Calculations on fluorite CdF2 [Fm-3m] (gap: G0W0, wavelength: 193, period: 100, width: 30, height: 150) with Meep, on r2SCAN with the gap of G₀W₀@r2SCAN yield a wire grid polarizer contrast ratio at 193 nm of 0.1 dB and a TM transmittance of the wire-grid polarizer at 193 nm of 97 %.

With Meep, on r2SCAN with the gap of HSE06, we obtain for BaSiO3 [C2/c] a wire grid polarizer contrast ratio at 193 nm of 0.0 dB and a TM transmittance of the wire-grid polarizer at 193 nm of 96 %.

With Meep, on r2SCAN, we obtain for V8O [I4/mmm, No. 139] a wire grid polarizer contrast ratio at 193 nm of 12.5 dB and a TM transmittance of the wire-grid polarizer at 193 nm of 30 %.

With Meep, on r2SCAN, we obtain for Sc12Co6Al [Im-3, No. 204] a wire grid polarizer contrast ratio at 193 nm of 10.9 dB and a TM transmittance of the wire-grid polarizer at 193 nm of 26 %.

Calculations on ScPt2In2 [Pmmn, No. 59] with Meep, on r2SCAN+rVV10 yield a wire grid polarizer contrast ratio at 193 nm of 18.5 dB and a TM transmittance of the wire-grid polarizer at 193 nm of 29 %.

Calculations on Ba2P7Cl [P21/m] with Meep, on r2SCAN with the gap of HSE06 yield a wire grid polarizer contrast ratio at 193 nm of 27.7 dB and a TM transmittance of the wire-grid polarizer at 193 nm of 30 %.

With Meep, on r2SCAN+rVV10, we obtain for SrLa5Bi6 [C2/m, No. 12] a wire grid polarizer contrast ratio at 193 nm of 15.5 dB and a TM transmittance of the wire-grid polarizer at 193 nm of 30 %.

With Meep, on r2SCAN+U with the gap of HSE06, we obtain for Cu3InO6 [Cmmm, No. 65] a wire grid polarizer contrast ratio at 193 nm of 6.1 dB and a TM transmittance of the wire-grid polarizer at 193 nm of 26 %.

Calculations on alpha-Rh2As (gap: HSE06, wavelength: 193, period: 100, width: 30, height: 150) with Meep, on PBEsol yield a wire grid polarizer contrast ratio at 193 nm of 15.1 dB and a TM transmittance of the wire-grid polarizer at 193 nm of 25 %.

Calculations on CuV2O6 [P-1] (gap: HSE06, wavelength: 193, period: 100, width: 30, height: 150) with an index that was given by hand (remark: with an index that was given by hand) yield a wire grid polarizer contrast ratio at 193 nm of 36.0 dB, a TM transmittance of the wire-grid polarizer at 193 nm of 24 %, a film RI at 193 nm of 2.51 and an optical constant k of the film at 193 nm of 1.38.

With Meep, on r2SCAN+U with the gap of HSE06, we obtain for Na2Mn(SO4)2 [C2/c, No. 15] a wire grid polarizer contrast ratio at 193 nm of 0.3 dB and a TM transmittance of the wire-grid polarizer at 193 nm of 95 %.

With Meep, on r2SCAN+U with the gap of HSE06, we obtain for LuCrO4 [I41/amd] a wire grid polarizer contrast ratio at 193 nm of 25.0 dB and a TM transmittance of the wire-grid polarizer at 193 nm of 27 %.

With Meep, on r2SCAN+rVV10, we obtain for La3AlO [Pm-3m, No. 221] a wire grid polarizer contrast ratio at 193 nm of 9.5 dB and a TM transmittance of the wire-grid polarizer at 193 nm of 24 %.

With Meep, on r2SCAN, we obtain for Hg2Ir2O7 [Fd-3m, No. 227] a wire grid polarizer contrast ratio at 193 nm of 19.9 dB and a TM transmittance of the wire-grid polarizer at 193 nm of 29 %.

With Meep, on r2SCAN with the gap of HSE06, we obtain for Al6Ge5 [R-3c, No. 167] a wire grid polarizer contrast ratio at 193 nm of 10.5 dB and a TM transmittance of the wire-grid polarizer at 193 nm of 30 %.

Calculations on pseudowollastonite-type SrGeO3 [C2/c] with Meep, on r2SCAN with the gap of HSE06 yield a wire grid polarizer contrast ratio at 193 nm of 4.3 dB and a TM transmittance of the wire-grid polarizer at 193 nm of 74 %.

Calculations on NdRh6Sb4 [P-6m2, No. 187] with Meep, on r2SCAN+rVV10 yield a wire grid polarizer contrast ratio at 193 nm of 24.3 dB and a TM transmittance of the wire-grid polarizer at 193 nm of 29 %.

Calculations on LaRhBi2 [P4/nmm] with Meep, on r2SCAN+rVV10 yield a wire grid polarizer contrast ratio at 193 nm of 20.6 dB and a TM transmittance of the wire-grid polarizer at 193 nm of 28 %.

With Meep, on r2SCAN+rVV10, we obtain for In4GeSb2Te [I-42m] (gap: own, wavelength: 193, period: 100, width: 30, height: 150) a wire grid polarizer contrast ratio at 193 nm of 10.0 dB and a TM transmittance of the wire-grid polarizer at 193 nm of 27 %.

Calculations on Ni2GaAl2 [P-3m1] (gap: HSE06, wavelength: 193, period: 100, width: 30, height: 150) with Meep, on PBEsol yield a wire grid polarizer contrast ratio at 193 nm of 17.2 dB and a TM transmittance of the wire-grid polarizer at 193 nm of 31 %.

Calculations on Ca5Ge2Bi [I4/mcm, No. 140] with Meep, on r2SCAN yield a wire grid polarizer contrast ratio at 193 nm of 10.7 dB and a TM transmittance of the wire-grid polarizer at 193 nm of 24 %.

With Meep, on r2SCAN with the gap of HSE06, we obtain for NaScO2 [R-3m, No. 166] a wire grid polarizer contrast ratio at 193 nm of 17.5 dB and a TM transmittance of the wire-grid polarizer at 193 nm of 35 %.

Calculations on GdPt3Si [P4mm, No. 99] with Meep, on r2SCAN+rVV10 yield a wire grid polarizer contrast ratio at 193 nm of 19.4 dB and a TM transmittance of the wire-grid polarizer at 193 nm of 27 %.

Calculations on Sr4Hf3TiO12 [P-1] with Meep, on r2SCAN with the gap of HSE06 yield a wire grid polarizer contrast ratio at 193 nm of 6.4 dB and a TM transmittance of the wire-grid polarizer at 193 nm of 67 %.

Calculations on FePd5 [Cmmm, No. 65] with Meep, on r2SCAN yield a wire grid polarizer contrast ratio at 193 nm of 8.2 dB and a TM transmittance of the wire-grid polarizer at 193 nm of 22 %.

With Meep, on PBEsol, we obtain for Ca2PdGa7 [P-4m2, No. 115] (gap: HSE06, wavelength: 193, period: 100, width: 30, height: 150) a wire grid polarizer contrast ratio at 193 nm of 8.9 dB and a TM transmittance of the wire-grid polarizer at 193 nm of 27 %.

With Meep, on PBEsol, we obtain for La3ZrO [Pm-3m, No. 221] (gap: HSE06, wavelength: 193, period: 100, width: 30, height: 150) a wire grid polarizer contrast ratio at 193 nm of 6.4 dB and a TM transmittance of the wire-grid polarizer at 193 nm of 19 %.

Calculations on Na2Er2B2SeO10 [P21/c, No. 14] (gap: G0W0, wavelength: 193, period: 100, width: 30, height: 150) with Meep, on r2SCAN with the gap of G₀W₀@r2SCAN yield a wire grid polarizer contrast ratio at 193 nm of 7.1 dB and a TM transmittance of the wire-grid polarizer at 193 nm of 64 %.

With Meep, on r2SCAN+rVV10, we obtain for Hf3CBi [Pm-3m, No. 221] a wire grid polarizer contrast ratio at 193 nm of 17.5 dB and a TM transmittance of the wire-grid polarizer at 193 nm of 32 %.

With Meep, on r2SCAN with the gap of HSE06, we obtain for NiInF6 [P-1, No. 2] a wire grid polarizer contrast ratio at 193 nm of 5.0 dB and a TM transmittance of the wire-grid polarizer at 193 nm of 67 %.

With Meep, on r2SCAN with the gap of HSE06, we obtain for NaCuHfSe3 [Pnma, No. 62] a wire grid polarizer contrast ratio at 193 nm of 31.7 dB and a TM transmittance of the wire-grid polarizer at 193 nm of 26 %.

Calculations on half-Heusler TiPtSn [F-43m, No. 216] with Meep, on r2SCAN with the gap of HSE06 yield a wire grid polarizer contrast ratio at 193 nm of 25.6 dB and a TM transmittance of the wire-grid polarizer at 193 nm of 33 %.